Computed values

## GaN, nearest-neighbor B_Ga–Be_i pair, charge 0, C1 but nearly Cs symmetry, local vibrational mode: the 8th highest of 13, mostly of atoms other than the defect's B and Be, in a phonon gap
DFT-r2SCAN results
mode kinetic energy fraction on N at 1.65 Å from the defect's Be: 0.18
fraction of the mode's kinetic energy on a nearby N atom (larger contribution of 2 such atoms): 0.16
modal KE fraction (nearby N, lower value of 2): 0.14
proportion of the vibrational mode's kinetic energy carried by an N neighbour 1.52 Å away from the B of the defect (greater share of 2 such neighbours): 0.12
fraction of the mode's kinetic energy on an N atom 1.52 Å from the defect's B (smaller fraction of 2 such atoms): 0.11
mode kinetic energy fraction on N at 1.43 Å from the defect's B: 0.08

## InP, nearest-neighbor Be_In–S_P pair, charge 0, C3v symmetry, local vibrational mode: the 6th highest of 6, mostly of atoms other than the defect's Be, in a phonon gap
DFT-r2SCAN results
mode kinetic energy fraction on S at 2.41 Å from the defect's Be: 0.73
mode kinetic energy fraction on the defect Be: 0.07

## 4H-SiC in P63mc, #186, nearest-neighbor C_Si–N_C pair, 4H polytype, charge 0, Cs symmetry, local vibrational mode: the 3rd highest of 3, mostly of atoms other than the defect's C and N, in a phonon gap
DFT-r2SCAN results
mode KE fraction on C at 1.57 Å from the defect C (maximum over 2 such atoms): 0.26
mode KE fraction on a C neighbor at 1.57 Å from the defect C (lower value of 2 such neighbors): 0.24
E_kin(atom)/E_kin(mode) for one C at 1.58 Å from the defect C: 0.16